First-principles data

The complex of an interstitial C atom and a substitutional S_Cu defect in Cu [Fm-3m] (supercell of 108 sites, d<sub>pair</sub> = 1.75 Å, no host neighbors in common, CN(C–Cu) = 4) was studied in r²SCAN, where its excess relaxation volume of the pair over the two separated defects combined equals -1.5 Å3, its maximum displacement d<sub>max</sub> of the host atoms equals 0.13 Å, its Bader charge on C equals -0.77 e, its nearest C–Cu separation equals 1.98 Å, its Bader charge on S equals -0.42 e and its nearest S–Cu separation equals 2.24 Å.